* zinc-blende indium phosphide, complex of a P antisite on the In site and Si incorporated on the In sublattice, charge +2, spin 1/2, about Cs symmetry, nucleus: In with 4 P at 2.54 to 2.63 Å, 6.7 Å from the atom with the most spin: PBEsol on HSE06 geometries (remark: the isotropic part lacks core polarization) indium-115 isotropic HFC constant 135 MHz, ¹¹⁵In anisotropic HF coupling A_aniso (A∥ = A_iso + 2A_aniso) 12.2 MHz
* InGaZnO4 (P2/m), W on In's site next to a vacancy of Zn, Ga and Zn ordered in rows, charge 0, spin 1/2, on the In site with 6 O at a mean 2.19 Å, about C1 symmetry, nucleus: In with 6 O at 2.14 to 2.24 Å, 3.34 Å from the atom with the most spin: PBEsol on HSE06 geometries (remark: sensitive to the k-mesh; the isotropic part lacks core polarization) indium-115 isotropic HFC constant 294 MHz, ¹¹⁵In anisotropic HF coupling A_aniso (A∥ = A_iso + 2A_aniso) 4.47 MHz
* bixbyite indium oxide, complex of N incorporated on the O sublattice and Ti incorporated on the In sublattice, charge +1, spin 1/2, on the In site with 6 O at a mean 2.19 Å, about C1 symmetry, nucleus: In with 5 O at 2.09 to 2.20 Å and 1 N at 2.50 Å, 2.5 Å from the atom with the most spin: r2SCAN on HSE06 geometries (remark: this charge is never the stable one; the isotropic part lacks core polarization) indium-115 isotropic HFC constant -221 MHz, ¹¹⁵In anisotropic HF coupling A_aniso (A∥ = A_iso + 2A_aniso) 9.67 MHz